Calculations on the band of the bend of GeH bonded to three Ge (2 modes per cell) at the reacting site before the step Ge-H* + SiMe3(NMe2) → Ge-NMe2* + SiHMe3 on Ge(100)-(2×1), with one H on each dimer atom (1.3 nm² cell) with r2SCAN+rVV10 (remark: not checked against measurements; this method's intensities are noisy on Si and Ge, and weak ones by twofold or more) yield an out-of-plane IR intensity per cell of 0.1 km/mol. Calculations on the reaction Al(CH3)Cl2* → Al(CH3)Cl* + Cl* on Mo(111) with RPBE//rev-vdW-DF2 yield an energy barrier for the surface reaction from the adsorbed initial state of 0.35 eV and a transition-state energy relative to the gas-phase reactant of -2.08 eV. Calculations on the reaction Ru(acac)(CO)* → Ru(CO)* + acac* on Al-terminated RuAl(100) (acac: acetylacetonate) with optB88-vdW//rev-vdW-DF2 (remark: this method puts whole depositions too far uphill) yield a reaction energy for separately adsorbed reactants and products of 0.35 eV. Calculations on the Al self-interstitial (Al_i) in cubic RhAl (space group Pm-3m) with DFT (PBEsol) (remark: not checked against measurements) yield an effective energy of formation of the defect at 300 °C, stoichiometric crystal of 7.79 eV. Calculations on the reaction MoO2Br2 → MoO2Br2* (in which the surface's N-H bond parts) on AlN(0001) with 3/4 ML NH2 and 1/4 ML NH3 on the top-layer Al atoms (1.00 nm² cell, gas at 10 Pa) with transition-state theory on rev-vdW-DF2//r2SCAN+rVV10 (remark: this method missed its lab check on sticking probabilities; includes a surface proton's move; the polar slab has an unscreened field; the product can fall back, so it assumes a further step that takes 1 s; with estimated vibrations) yield a base-10 logarithm of the per-site net rate in s⁻¹ at 150 °C, assuming no competing reactions of -8.1, a base-10 logarithm of the per-site net rate in s⁻¹ at 250 °C, assuming no competing reactions of -9.3, a base-10 logarithm of the per-site net rate in s⁻¹ at 350 °C, assuming no competing reactions of -10.1 and a base-10 logarithm of the per-site net rate in s⁻¹ at 450 °C, assuming no competing reactions of -10.7. With DFT (r2SCAN), we obtain for Mn hopping between interstitial positions in cubic CoSi2 (space group Fm-3m) a Q_Bader(Mn), lowest-energy state of 0.47 e, a Mn magnetic moment in the lowest-energy configuration of 2.31 μ_B, a relaxation volume Ω_rel of the lowest-energy state of 6.1 Å³, a nearest manganese-silicon separation in the lowest-energy state of 2.45 Å and a nearest manganese-cobalt separation in the lowest-energy state of 2.58 Å. With transition-state theory on ωB97M-V//r2SCAN+rVV10 (no better than guessing on published processes), we obtain for the initial uptake of HfCl4 after the inhibitor (dimethylamino)trimethylsilane (100 Pa; a layer with a one-molecule gap in each cell wherever it stays) on Si0.5Ge0.5(100)-(2×1), with one H on each dimer atom versus amorphous SiO2 with 4.1 OH per nm² (precursor at 10 Pa) (remark: r2SCAN+rVV10 missed its lab check on sticking probabilities; first steps on ideal surfaces, not a film's selectivity; one patch of a glass that a learned potential made; the limits are for a further step that takes 1 s or no time; the slab has a lower form; this approach missed its lab check on selectivity; uptake on SiO2 may be too high) a log10[r_uptake(H-terminated SiGe)/r_uptake(SiO2)] at 150 °C (lower bound) of -14.7, a log10[r_uptake(H-terminated SiGe)/r_uptake(SiO2)] at 250 °C (lower bound) of -11.7, an upper limit of log10 S at 150 °C (S = uptake rate on H-terminated SiGe divided by that on SiO2) of -11.2 and an upper limit of log10 S at 250 °C (S = uptake rate on H-terminated SiGe divided by that on SiO2) of -9.0. Calculations on Rh on the Zr site (RhZr) in monoclinic ZrO2 (net spin 1 μB at charge 0 and 0 μB at charge -1) with hybrid DFT (HSE06) (remark: the host also self-traps holes; such barriers missed their lab check, and real ones can be far lower) yield a Marcus barrier for hole capture in charge state -1 of 0.30 eV.